Within r2SCAN+rVV10, a 4-layer stack of GaSe in AbbA CaaC AbbA BaaB stacking (sites lettered from the bottom, anions in capitals) (remark: not checked against measurements) is found to have an avg. ESP at layer 2 atoms minus avg. ESP at layer 1 atoms (bottom-up numbering) of 25.5 mV, an interlayer charge transfer (electrons moving from layer 1 up to layer 2) of -0.72 ×10¹² cm⁻², an avg. ESP at layer 3 atoms minus avg. ESP at layer 2 atoms (bottom-up numbering) of -18.8 mV, an interlayer charge transfer (electrons moving from layer 2 up to layer 3) of 0.67 ×10¹² cm⁻², an avg. ESP at layer 4 atoms minus avg. ESP at layer 3 atoms (bottom-up numbering) of -7.1 mV and an interlayer charge transfer (electrons moving from layer 3 up to layer 4) of 0.04 ×10¹² cm⁻².